## ordered Sn0.5Ge0.5N (No. 194)
LDA results
remark: doubtful: it includes the strain energy of another functional's geometry
ΔE_f: 0.16 eV/atom

## Cu6Zn2N (No. 123)
vdW-DF results
near-Fermi-level density of states (DOS, window half-width ≈ 0.2 eV): 0.265 states/eV per atom